Simulation summary

| compound | space group | method | result |
|---|---|---|---|
| LiBC7 | Pnma | r2SCAN | density 2.06 g/cm³; energy above competing phases 66 meV/atom; cohesive energy 6.87 eV/atom |
| Sr3Tm2Si5 | P21/m | r2SCAN | density 4.95 g/cm³; states at Fermi level 0.386 per eV per atom |